## elementary step CH$_2$CHCCH$_2$O* + O* → CHCHCCH$_2$O* + OH* on Ru(10$\bar{1}$1)
RPBE//rev-vdW-DF2 results
remark: not checked against measurements
surface reaction energy ΔE, each adsorbate in its own cell: 0.39 eV

## rhombohedral lanthanum aluminate (R$\bar{3}$c), ($\mathrm{V_{O}}$ + $\mathrm{V_{La}}$) complex, lowest-energy configuration for each charge state
HSE results
remark: rough, as the host's stress is far from linear; the supercell may bias an open shell's anisotropy; a charge isn't stable at this strain; not checked against measurements
change in defect formation energy at +1.5% volumetric strain under hydrostatic deformation, charge state 0: 5 meV
change in defect formation energy at -1% strain under uniaxial stress along [100] for charge state 0, most favorable orientation: -16 meV

## tantalum (Im$\bar{3}$m), unsupported (110) film with a thickness of 0.7 nm, made, 3-atomic-layer slab, ordered N adsorption on the top side at a coverage of 6.5 × 10¹⁴ atoms/cm²
r²SCAN results
remark: this method missed its lab check on elements' work functions
work function Φ averaged over both faces: 4.70 eV

## missing oxygen atom in a low-density amorphous InGaZnO$_4$ network of 4.75 g/cm³, structure 4, 168 atoms per cell
HISS results
remark: a learned potential made the glass; not checked against measurements; corrected for the glass's own relaxation
percolation barrier for migration, referenced to the deepest site, charge +2: 1.61 eV

## Al5W (P6322), r2SCAN structure
LAK + Boltzmann transport with a constant mean free path results
remark: not checked against measurements
transverse orbital magnetoresistance Δρ/ρ at Bλ = 100 T nm (averaged over three axes): 0.64 %
transverse orbital magnetoresistance Δρ/ρ at Bλ = 1000 T nm (averaged over three axes): 22 %
three-axis-averaged longitudinal orbital magnetoresistance at Bλ = 100 T·nm: 0.16 %
three-axis-averaged longitudinal orbital magnetoresistance at Bλ = 1000 T·nm: 6.2 %

## HZO (Pc), $\mathrm{Sc_{Hf}}$, ordered alloy, lowest-energy configuration for each charge state
r²SCAN results
remark: not checked against measurements
relaxation volume ΔV$_{rel}$ of the -1 charge state, Fermi energy at the valence band edge: 0.9 Å^3
charge-state -1 relaxation volume, Fermi level pinned to the conduction band edge: -1.2 Å^3
gradient of formation energy against tensile biaxial strain, (001) plane, charge -1, p-type limit (E$_F$ at VBM): -2 meV/%
dE_f/dε (uniaxial stress ∥ [100], tensile ε > 0, q = -1, E$_F$ = E$_{VBM}$): 23 meV/%

## amorphous Si$_{44}$N$_{62}$H$_{26}$ (a model of SiN:H at 20 at.% H concentration), reaction Si-H + H2S → Si-SH + H2 of one molecule with one Si-H bond, at one 1.48 Å bond picked as typical, with the attacked Si bonded to 2 H and 2 N, and the leaving H to 1 Si, before the molecule comes
r2SCAN+rVV10 results
remark: the glass is a bond-switching model
Bader atomic charge Q of the attacked silicon centre: 2.86 e
Bader charge on the leaving H atom: -0.66 e

## gas-phase reaction MeCpH → cyclo[C(CH2)CHCHCHCH] + H2, MeCpH: 1-methylcyclopentadiene
r2SCAN-D4//PBE0-D3(BJ) results
remark: not checked against measurements
enthalpy change for the reaction at 298 K: 120.7 kJ mol⁻¹